First-principles data

| crystal | space group | system | functional | result |
|---|---|---|---|---|
| rutile titanium dioxide(001) slab | P4₂/mnm | film thickness 5.9 Å | DFT (PBEsol) | mean nearest-neighbour distance 1.792 Å; slab thickness d between the centres of the outermost atoms 4.649 Å; minimum interatomic distance 1.771 Å |
| Zr₈N₈Cl₆IBr | - | two-dimensional crystal | r2SCAN meta-GGA | mean nearest-neighbour distance 2.323 Å; separation of the outermost nuclei along the surface normal 6.068 Å; unit-cell edge length a 7.147 Å; b 8.243 Å; avg. distance from Br to its 2 NNs 2.766 Å; avg. distance from I to its 2 NNs 2.972 Å |